Simulation summary

## marcasite-type osmium diantimonide, -2% uniaxial deformation along [100]
GLLB-SC results
hole conductivity effective mass (directional harmonic mean): 0.369 m_0